Calculated properties

| formula | space group | system | theory | result |
|---|---|---|---|---|
| GeSiO4 | Cmmm | +1.12% shear strain between [001] and [100] | PBE+D3(BJ) | calculated minimum direct band gap 2.603 eV |
| cubic SrTiO3 | Pm-3m | +1.5% uniaxial strain along [111] | optB88-vdW | total energy per atom referenced to zero strain 2.396 meV per atom; uniaxial stress (+ tensile, − compressive) 4.271 GPa |